| Compound | Symmetry | Theory | Result |
|---|---|---|---|
| RhPdRbF6 | Imma | r2SCAN shifted to the HSE06 gap | long-wavelength index of refraction 1.70; clamped-ion dielectric permittivity ε(∞) 2.90; index of refraction at 589 nm 1.76; Δn(λ → ∞) 0.022; refractive-index anisotropy at 589 nm 0.037; Vd 15 |
| KH3Cl4 | R-3c | r2SCAN | compression modulus 12 GPa |